Computed values

We ran an optimally tuned hybrid (PBE-based) on NaLi2PS4 (I-42m) and found that its computed Eg^dir − Eg (optimally tuned hybrid) is 0.00 eV, its short-range HFX fraction αSR (tuned) is 35.1 % and its quadratic spread of the Wannier function used to tune the functional is 3.27 Å².
We ran the study of a defect (r2SCAN+rVV10, along one configuration coordinate) on a Pd(Al) center in ordered In₀.₇₅Al₀.₂₅As (P-43m) and found that its full width at half-maximum (FWHM) of the defect-related PL band at 300 K is 0.20 eV and its defect Huang-Rhys factor S is 8.0.
We ran DFT (r2SCAN) on BaNi2Al5 (Immm) and found that its net spin moment is 0.00 μ_B/atom.
When the (210) face of NbAl₃₁Bi₁₆Sb₁₆ (C2) is calculated with r2SCAN+rVV10, the E_surf is 0.66 J/m^2.
We ran DFT (r2SCAN) on Ca₃Ni₂As₃ (Cmcm) and found that its G-modulus is 40 GPa and its elastic modulus is 99 GPa.
When Ta2Ni3Rh3 (Amm2) is calculated with DFT (r2SCAN) (remark: the magnetic order is undecided), the largest local moment is 0.11 μB, the net magnetization is 0.04 T, the modulus of the electron spin polarization P(EF) is 21 % and the energy by which FM order is favored over the best competing order is 0.0 meV per magnetic atom.
We ran DFT (r2SCAN) on Sr23GeNb4O32 (Cm) and found that its incompressibility is 86 GPa.
We ran hybrid DFT (HSE06) on ErCu₃S₃ (R-3) (remark: 4f levels left out) and found that its computed minimum direct band gap is 2.53 eV and its computed energy gap including spin-orbit interaction is 2.45 eV.
When HeTi₄Ni₆Si₂ (Cm) (non-spin-polarized) is calculated with DFT (r2SCAN), the density is 6.49 g/cm^3, the cohesive energy per atom is 4.63 eV per atom and the electronic density of states at the Fermi level N(EF) is 0.865 per eV per atom.
When the (221) face of Li₃Pd₅ (Cmmm) is calculated with the study of adsorption in BEEF-vdW (on RPBE's structures), the BEEF-vdW ensemble uncertainty in the H adsorption energy is 0.11 eV, the BEEF-vdW ensemble uncertainty in the S adsorption energy is 0.20 eV and the σ_BEEF-vdW(ΔE_ads(H) − ΔE_ads(S)) is 0.15 eV.
When Hf₁₂Ti₂₄C₃₅S (Pmmm) (non-spin-polarized) is calculated with DFT (r2SCAN), the density is 7.76 g/cm^3, the cohesive energy per atom is 7.35 eV per atom and the electronic density of states at the Fermi level N(EF) is 0.145 per eV per atom.
We ran DFT (r2SCAN) on C15 TaV2 (Fd-3m) and found that its density is 10.50 g/cm^3, its energy relative to competing phases is 15 meV atom⁻¹, its cohesive energy per atom is 5.89 eV per atom and its electronic density of states at the Fermi level N(EF) is 1.72 per eV per atom.